cubic CdIn5O8 (F-43m) was studied in r²SCAN, where its theoretical band gap equals 0.00 eV. Within r²SCANh, tetragonal Mg15CrS16 (I4/mmm) is found to have a theoretical band gap of 1.77 eV.